* rock-salt ZrC (space group Fm-3m), r2SCAN structure: r²SCAN + Boltzmann transport with a constant relaxation time (remark: this method missed its lab check on Hall coefficients for a constant mean free path; the mean Hall coefficient's sign depends on the scattering that is assumed) ordinary low-field Hall coefficient R_H at 295 K (negative for electrons) -1.14 ×10⁻¹⁰ m³/C
* GaN, O_i defect, charge -1, spin 1/2, about Cs symmetry, nucleus: Ga with 4 N at 1.83 to 1.97 Å, 1.83 Å from the atom with the most spin: DD-PBE0 on HSE06 geometries (remark: this charge is never the stable one; the isotropic part lacks core polarization) Fermi contact term for ⁶⁹Ga -85.5 MHz, Ga-69 dipolar hyperfine constant A_dip (A∥ = A_iso + 2A_dip) 3.76 MHz